Computed values

Compound; Case; Functional; Remark; Result
HfO2 (Pca2₁) doped with C at 3.12% of the cation sublattice; stress-free, one quasi-random Hf31CO64 cell, uniform polarization reversal through the tetragonal structure; LDA; "not checked against measurements; the tetragonal structure is distorted"; "ΔEsw (switching barrier) 96.2 meV per formula unit; energy of the switched state referenced to the as-built state, dopants staying on the same sites 0.0 meV per formula unit; ferroelectric polarization Ps along c, half of the total reversal 2P_s 54.3 μC/cm2"
Pca2₁ ZrO2 with 6.25% Bi on cation sites, compensated by vacancies on 1.56% of O sites; stress-free, one quasi-random Zr30Bi2O63 cell, lowest unconstrained path found for polarization reversal in 32 formula units; LDA; not checked against measurements; ΔEsw (switching barrier) 29.8 meV per formula unit
wurtzite Al0.67Sc0.33N co-doped with Mg on 2.08% of cation sites and O on 2.08% of anion sites; stress-free, one quasi-random Al31Sc16MgN47O cell, uniform polarization reversal through the layered hexagonal structure; r2SCAN+rVV10; not checked against measurements; "ΔEsw (switching barrier) 77.7 meV per formula unit; energy of the switched state referenced to the as-built state, dopants staying on the same sites 4.8 meV per formula unit"
Zn-Zr co-doped wurtzite AlN with 25% Zn and 25% Zr on the cation sites; stress-free, one quasi-random Al24Zn12Zr12N48 cell, uniform polarization reversal through the layered hexagonal structure; GGA-PBEsol; not checked against measurements; "ΔEsw (switching barrier) 94.8 meV per formula unit; energy of the switched state referenced to the as-built state, dopants staying on the same sites -4.2 meV per formula unit; ferroelectric polarization Ps along c, half of the total reversal 2P_s 106.6 μC/cm2"
HfO2 (Pca2₁) doped with Ce at 25% of the cation sublattice; stress-free, one quasi-random Hf24Ce8O64 cell, uniform polarization reversal with oxygen crossing the cation planes, through Pbcm; r2SCAN+rVV10; not checked against measurements; "ΔEsw (switching barrier) 149.1 meV per formula unit; energy of the switched state referenced to the as-built state, dopants staying on the same sites 1.4 meV per formula unit; ferroelectric polarization Ps along c, half of the total reversal 2P_s 75.5 μC/cm2"
Hf0.5Zr0.5O2 (Pca2₁) doped with Ge at 6.25% of the cation sublattice; (001) film at -1% biaxial strain, one quasi-random Hf15Zr15Ge2O64 cell, lowest unconstrained path found for polarization reversal in 32 formula units; r2SCAN+rVV10; not checked against measurements; ΔEsw (switching barrier) 19.4 meV per formula unit
Pca2₁ ZrO2 with 3.12% Be on cation sites, compensated by vacancies on 1.56% of O sites; stress-free, one quasi-random Zr31BeO63 cell, lowest unconstrained path found for polarization reversal in 32 formula units; r2SCAN+rVV10; not checked against measurements; ΔEsw (switching barrier) 20.8 meV per formula unit
Hf0.5Zr0.5O2 (polar orthorhombic, Pca2_1) with Sc on 6.25% of cation sites and O-site vacancies of which 1.56% of O sites are compensating and 3.12% uncompensated; stress-free, one quasi-random Hf15Zr15Sc2O61 cell, uniform polarization reversal with oxygen crossing the cation planes, through Pbcm; GGA-PBEsol; not checked against measurements; "ΔEsw (switching barrier) 144.9 meV per formula unit; energy of the switched state referenced to the as-built state, dopants staying on the same sites 14.9 meV per formula unit; ferroelectric polarization Ps along c, half of the total reversal 2P_s 66.1 μC/cm2"
wurtzite GaN with Gd on 16.7% of the cation sites; stress-free, one quasi-random Ga40Gd8N48 cell, uniform polarization reversal through the layered hexagonal structure; r²SCAN; not checked against measurements; "ΔEsw (switching barrier) 380.7 meV per formula unit; energy of the switched state referenced to the as-built state, dopants staying on the same sites 4.2 meV per formula unit"
Pca2₁ ZrO2 with 3.12% Cd on cation sites, compensated by vacancies on 1.56% of O sites; stress-free, one quasi-random Zr31CdO63 cell, uniform polarization reversal with the polar and spacer layers swapping roles; HSE06 on r2SCAN+rVV10 geometries; not checked against measurements; ΔEsw (switching barrier) 39.8 meV per formula unit
Pca2₁ HfO2 with 6.25% Fe on cation sites, compensated by vacancies on 1.56% of O sites; stress-free, one quasi-random Hf30Fe2O63 cell, lowest unconstrained path found for polarization reversal in 32 formula units; r2SCAN+rVV10; not checked against measurements; ΔEsw (switching barrier) 45.5 meV per formula unit
polar orthorhombic (Pca21) ZrO2 with Gd on 6.25% of the cation sites and F on 3.12% of the anion sites; stress-free, one quasi-random Zr30Gd2O62F2 cell, uniform polarization reversal through the tetragonal structure; HSE06 on r2SCAN+rVV10 geometries; not checked against measurements; ΔEsw (switching barrier) 37.2 meV per formula unit
Be-Hf co-doped wurtzite AlN with 16.7% Be and 16.7% Hf on the cation sites; stress-free, one quasi-random Al32Be8Hf8N48 cell, lowest unconstrained path found for polarization reversal in 48 formula units; r2SCAN+rVV10; not checked against measurements; ΔEsw (switching barrier) 41.7 meV per formula unit
HfO2 (Pca2₁) doped with Sn at 12.5% of the cation sublattice; stress-free, one quasi-random Hf28Sn4O64 cell, uniform polarization reversal with the polar and spacer layers swapping roles; r²SCAN; not checked against measurements; "ΔEsw (switching barrier) 25.5 meV per formula unit; energy of the switched state referenced to the as-built state, dopants staying on the same sites 0.2 meV per formula unit; ferroelectric polarization Ps along c, half of the total reversal 2P_s 46.7 μC/cm2"
orthorhombic Pca2_1 Hf0.5Zr0.5O2 with La and Sc on 6.25% and 6.25% of the cation sites and compensating V_O on 3.12% of the O sites; stress-free, one quasi-random Hf14Zr14La2Sc2O62 cell, lowest unconstrained path found for polarization reversal in 32 formula units; r²SCAN; "not checked against measurements; the polar phase is strongly distorted"; ΔEsw (switching barrier) 80.4 meV per formula unit
wurtzite Al0.83Sc0.17N containing 8.33 at.% gadolinium relative to total cations; stress-free, one quasi-random Al36Sc8Gd4N48 cell, lowest unconstrained path found for polarization reversal in 48 formula units; r2SCAN+rVV10; not checked against measurements; ΔEsw (switching barrier) 63.4 meV per formula unit
Pca2₁ ZrO2 with 6.25% Sm on cation sites, compensated by vacancies on 1.56% of O sites; stress-free, one quasi-random Zr30Sm2O63 cell, lowest unconstrained path found for polarization reversal in 32 formula units; GGA-PBEsol; not checked against measurements; ΔEsw (switching barrier) 27.5 meV per formula unit
wurtzite AlN containing 41.7 at.% lutetium relative to total cations; stress-free, one quasi-random Al28Lu20N48 cell, uniform polarization reversal through the layered hexagonal structure; r²SCAN; not checked against measurements; "ΔEsw (switching barrier) 137.1 meV per formula unit; energy of the switched state referenced to the as-built state, dopants staying on the same sites -5.2 meV per formula unit; ferroelectric polarization Ps along c, half of the total reversal 2P_s 103.6 μC/cm2"
wurtzite Ga0.75Sc0.25N containing 4.17 at.% lutetium relative to total cations; stress-free, one quasi-random Ga34Sc12Lu2N48 cell, uniform polarization reversal through the layered hexagonal structure; HSE06 on r2SCAN+rVV10 geometries; not checked against measurements; ΔEsw (switching barrier) 249.0 meV per formula unit
polar orthorhombic (Pca21) HfO2 with La on 6.25% of the cation sites and Mo on 3.12% of the cation sites; stress-free, one quasi-random Hf29La2MoO64 cell, lowest unconstrained path found for polarization reversal in 32 formula units; GGA-PBEsol; not checked against measurements; ΔEsw (switching barrier) 33.6 meV per formula unit
polar orthorhombic (Pca21) HfO2 with La on 3.12% of the cation sites and F on 1.56% of the anion sites; stress-free, one quasi-random Hf31LaO63F cell, uniform polarization reversal with oxygen crossing the cation planes, through Pbcm; HSE06 on r2SCAN+rVV10 geometries; not checked against measurements; ΔEsw (switching barrier) 188.5 meV per formula unit
HfO2 (Pca2₁) doped with Sn at 3.12% of the cation sublattice; stress-free, one quasi-random Hf31SnO64 cell, lowest unconstrained path found for polarization reversal in 32 formula units; r2SCAN+rVV10; not checked against measurements; ΔEsw (switching barrier) 60.7 meV per formula unit
wurtzite AlN containing 25 at.% ytterbium relative to total cations; stress-free, one quasi-random Al36Yb12N48 cell, lowest unconstrained path found for polarization reversal in 48 formula units; r²SCAN; not checked against measurements; ΔEsw (switching barrier) 65.4 meV per formula unit
orthorhombic Pca2_1 HfO2 with Y and Si on 6.25% and 3.12% of the cation sites and compensating V_O on 1.56% of the O sites; stress-free, one quasi-random Hf29Y2SiO63 cell, uniform polarization reversal with oxygen crossing the cation planes, through Pbcm; HSE06 on r2SCAN+rVV10 geometries; not checked against measurements; ΔEsw (switching barrier) 179.6 meV per formula unit
polar orthorhombic (Pca21) ZrO2 with Co on 3.12% of the cation sites and compensating vacancies on 1.56% of the O sites; stress-free, one quasi-random Zr31CoO63 cell, uniform polarization reversal with the polar and spacer layers swapping roles; HSE06 on r2SCAN+rVV10 geometries; not checked against measurements; ΔEsw (switching barrier) 40.3 meV per formula unit
AlN (wurtzite, P6_3mc); (0001) film at 0% biaxial strain, lowest unconstrained path found for polarization reversal in 48 formula units; HSE06 on r2SCAN+rVV10 geometries; not checked against measurements; ΔEsw (switching barrier) 93.0 meV per formula unit
polar orthorhombic ZrO2 (space group Pca2₁); (001) film at +1% biaxial strain, lowest unconstrained path found for polarization reversal in 32 formula units; r2SCAN+rVV10; not checked against measurements; ΔEsw (switching barrier) 36.3 meV per formula unit
wurtzite AlN with Lu on 33.3% of the cation sites; (0001) film at 0% biaxial strain, one quasi-random Al32Lu16N48 cell, lowest unconstrained path found for polarization reversal in 48 formula units; LDA; not checked against measurements; ΔEsw (switching barrier) 53.2 meV per formula unit
polar orthorhombic (Pca21) Hf0.5Zr0.5O2 with Al on 3.12% of the cation sites and Ta on 3.12% of the cation sites; stress-free, one quasi-random Hf15Zr15AlTaO64 cell, uniform polarization reversal with the polar and spacer layers swapping roles; r²SCAN; "not checked against measurements; another path to the same state is lower"; ΔEsw (switching barrier) 44.8 meV per formula unit
ZrO2 (Pca2₁) doped with Ce at 6.25% of the cation sublattice; (111) film at 0% biaxial strain, one quasi-random Zr30Ce2O64 cell, uniform polarization reversal with the polar and spacer layers swapping roles; LDA; not checked against measurements; "ΔEsw (switching barrier) 26.6 meV per formula unit; energy of the switched state referenced to the as-built state, dopants staying on the same sites 0.0 meV per formula unit; ferroelectric polarization Ps along c, half of the total reversal 2P_s 52.9 μC/cm2"
wurtzite GaN containing 16.7 at.% yttrium relative to total cations; (0001) film at -1% biaxial strain, one quasi-random Ga40Y8N48 cell, uniform polarization reversal through the layered hexagonal structure; LDA; not checked against measurements; "ΔEsw (switching barrier) 489.3 meV per formula unit; energy of the switched state referenced to the as-built state, dopants staying on the same sites 3.7 meV per formula unit"
Pca2₁ ZrO2 with 6.25% Nd on cation sites, compensated by vacancies on 1.56% of O sites; stress-free, one quasi-random Zr30Nd2O63 cell, uniform polarization reversal with the polar and spacer layers swapping roles; HSE06 on r2SCAN+rVV10 geometries; not checked against measurements; ΔEsw (switching barrier) 32.9 meV per formula unit